DFT results

[PBEsol ΔSCF on HSE06 geometries] all-amorphous ZrO2-on-Al2O3 stack, Zr atom (bonded to 5 O at 1.98 to 2.14 Å; 2.2 Å from the defect's centre; 1.0 Å into the amorphous ZrO2 from the interface) at an O vacancy (charge +2; 0.1 Å into the amorphous Al2O3 from the interface) in a stack (remark: atoms' shifts narrowly missed their lab check; one small model of the interface; includes a wider rearrangement of the stack; atoms move off their sites; the defect has rebonded away from its first site): EB − ⟨EB⟩ for Zr 3d (average taken inside the amorphous ZrO2 without the defect) = 0.51 eV, initial-state Zr 3d CLS vs. the mean line of the defect-free a-ZrO2 interior = 0.35 eV, total minus initial-state Zr 3d BE shift, both measured from the mean line inside the amorphous ZrO2 with the defect absent = 0.16 eV